Calculated properties

Q: What does r²SCAN give for a (105) slab of Sc₅OsZn₄ [P4/mmm]?
A: The WF is 3.82 eV.

Q: What does r2SCAN+rVV10 give for MnAs₂Se₄ [C2/m]?
A: The calculated band gap Eg is 0.69 eV.

Q: What does r²SCAN give for BaLa₂O₂ [I4/mmm] (NM calculation)?
A: The mass density is 4.26 g/cm^3, the cohesive energy of the solid is 5.53 eV atom⁻¹ and the total DOS at the Fermi energy is 0.82 per eV per atom.

Task: estimate the r²SCAN result for Na₂AuSb [Cmcm].
Answer: mass density 5.89 g/cm^3, energy relative to competing phases -52 meV atom⁻¹ and cohesive energy of the solid 2.58 eV atom⁻¹